{"formula": "amorphous oxide of Ga and Zn in the atomic ratio 1:5", "case": "Zn atom (bonded to 4 O; 2.46 Å from the defect) at an O vacancy holding two H (charge +2; as one H on metal and a hydroxyl; the missing O was bonded to 1 Ga and 3 Zn; nearest metals Ga at 1.7 Å, Zn at 2.1 Å, Zn at 2.1 Å, Zn at 2.3 Å and Zn at 3.4 Å)", "xc": "r²SCAN", "remark": "such values missed their lab check; a learned potential made the glass", "⁶⁷Zn C_Q [MHz]": -23.7, "electric-field-gradient (EFG) asymmetry η": 0.29}
{"formula": "amorphous oxide of In and Zn in the atomic ratio 1:2", "case": "Zn atom (bonded to 4 O at 1.97 to 2.07 Å), pristine structure from quench run 4", "xc": "HSE06 on r2SCAN geometries", "remark": "such values missed their lab check; a learned potential made the glass", "⁶⁷Zn C_Q [MHz]": 25.7}